When (O2)Zn2F5 (space group Cmmm) is calculated with r²SCAN, the n(Zn 3d) per atom summed over filled states is 9.9, the band center ε_3d − EF of occupied Zn states is -3.46 eV, the n(O 2p) per atom summed over filled states is 3.5, the band center ε_2p − EF of occupied O states is -6.93 eV, the n(F 2p) per atom summed over filled states is 5.7 and the band center ε_2p − EF of occupied F states is -2.58 eV.

We ran r²SCAN on Ca7Ni4Si13 (space group P4/m) and found that its n(Ni 3d) per atom summed over filled states is 8.9, its band center ε_3d − EF of occupied Ni states is -2.53 eV, its n(Si 3p) per atom summed over filled states is 3.2 and its band center ε_3p − EF of occupied Si states is -3.02 eV.

We ran r²SCAN on ScNi2RuB (space group P4/mmm) and found that its n(B 2p) per atom summed over filled states is 2.7 and its band center ε_2p − EF of occupied B states is -4.68 eV.

When Sr2CaTi3O9 (space group P1) is calculated with r²SCAN, the n(Ti 3d) per atom summed over filled states is 2.0, the DOS-weighted average of E − E_VBM over occupied Ti 3d states is -3.19 eV, the n(O 2p) per atom summed over filled states is 5.1 and the DOS-weighted average of E − E_VBM over occupied O 2p states is -2.14 eV.

When Rb3PO4·7H2O (space group P21) is calculated with r²SCAN, the n(Rb 4p) per atom summed over filled states is 6.0, the DOS-weighted average of E − E_VBM over occupied Rb 4p states is -8.90 eV, the n(H 1s) per atom summed over filled states is 0.4, the DOS-weighted average of E − E_VBM over occupied H 1s states is -6.90 eV, the n(P 3p) per atom summed over filled states is 1.1 and the DOS-weighted average of E − E_VBM over occupied P 3p states is -4.14 eV.

When Y6PdTe5 (space group C2/m) is calculated with r2SCAN+rVV10, the n(Pd 4d) per atom summed over filled states is 9.1, the band center ε_4d − EF of occupied Pd states is -3.68 eV, the n(Y 4d) per atom summed over filled states is 2.1, the band center ε_4d − EF of occupied Y states is -2.80 eV, the n(Te 5s) per atom summed over filled states is 1.6 and the band center ε_5s − EF of occupied Te states is -12.50 eV.

When TaSe2 (space group C2/m) is calculated with r2SCAN+rVV10, the n(Ta 5d) per atom summed over filled states is 3.9, the n(Se 4p) per atom summed over filled states is 4.3 and the band center ε_4p − EF of occupied Se states is -3.56 eV.

We ran r2SCAN+rVV10 on Ba8BiAs3I4 (space group R-3m) and found that its n(As 4s) per atom summed over filled states is 1.8, its DOS-weighted average of E − E_VBM over occupied As 4s states is -8.48 eV, its n(As 4p) per atom summed over filled states is 5.0, its DOS-weighted average of E − E_VBM over occupied As 4p states is -0.53 eV, its n(I 5p) per atom summed over filled states is 5.7 and its DOS-weighted average of E − E_VBM over occupied I 5p states is -3.73 eV.

When CsKSnO3 (space group Cmcm) is calculated with r²SCAN, the n(Cs 5p) per atom summed over filled states is 5.9, the DOS-weighted average of E − E_VBM over occupied Cs 5p states is -7.44 eV, the n(K 3p) per atom summed over filled states is 6.0, the DOS-weighted average of E − E_VBM over occupied K 3p states is -11.94 eV, the n(Sn 5s) per atom summed over filled states is 0.7 and the DOS-weighted average of E − E_VBM over occupied Sn 5s states is -5.58 eV.

We ran r²SCAN on UPdGa5 (space group P4/mmm) and found that its n(Ga 4s) per atom summed over filled states is 1.0, its band center ε_4s − EF of occupied Ga states is -6.41 eV, its n(Ga 4p) per atom summed over filled states is 1.8 and its band center ε_4p − EF of occupied Ga states is -3.45 eV.

We ran r²SCAN on Ba2Au4Ga3Sn (space group P-4m2) and found that its n(Ga 4p) per atom summed over filled states is 2.5, its band center ε_4p − EF of occupied Ga states is -2.92 eV, its n(Sn 5s) per atom summed over filled states is 1.6, its band center ε_5s − EF of occupied Sn states is -7.30 eV, its n(Sn 5p) per atom summed over filled states is 3.0 and its band center ε_5p − EF of occupied Sn states is -2.92 eV.

We ran r²SCAN on MnZn2Ga (space group I4/mmm) and found that its n(Ga 4p) per atom summed over filled states is 3.1 and its band center ε_4p − EF of occupied Ga states is -3.86 eV.